First-principles data

r2SCAN+rVV10 shifted to the HSE06 gap run on RbBiCl4 in C2/c finished: threshold energy for direct absorption of 1 per micrometer = 4.68 eV, calculated absorption threshold measured from the band-gap energy = 0.13 eV, threshold energy for direct absorption of 10 per micrometer = 4.78 eV, α at 589 nm (direct transitions only) = 0.00 per μm, ideal solar cell efficiency η (thickness L = 0.5 μm, direct absorption) = 0.0 %
r2SCAN shifted to the HSE06 gap run on NaNpF5 in C2/c finished: threshold energy for direct absorption of 1 per micrometer = 4.28 eV, calculated absorption threshold measured from the band-gap energy = 0.22 eV, threshold energy for direct absorption of 10 per micrometer = 7.96 eV, α at 589 nm (direct transitions only) = 0.00 per μm, ideal solar cell efficiency η (thickness L = 0.5 μm, direct absorption) = 0.0 %